Computed values

- AuCsF6 (R-3, rhombohedral): r²SCAN theoretical density 5.19 g/cm3, decomposition energy ΔEd (compound minus competing phases) -155 meV/atom, cohesive energy 2.89 eV/atom
- Rb3RuO4 (P-1): r²SCAN theoretical density 4.46 g/cm3, decomposition energy ΔEd (compound minus competing phases) -41 meV/atom, cohesive energy 3.89 eV/atom
- Ca2Ni3Ge (R-3m): r²SCAN theoretical density 5.72 g/cm3, decomposition energy ΔEd (compound minus competing phases) 64 meV/atom, cohesive energy 3.98 eV/atom, electronic DOS g(EF) 0.56 per eV per atom
- T′-phase CuLa2O4: r²SCAN theoretical density 6.64 g/cm3, decomposition energy ΔEd (compound minus competing phases) -7 meV/atom, electronic DOS g(EF) 0.11 per eV per atom [experiment: CuLa2O4 (Cmce): density = 7.03 g/cm³ (single crystal, annealed in N2)]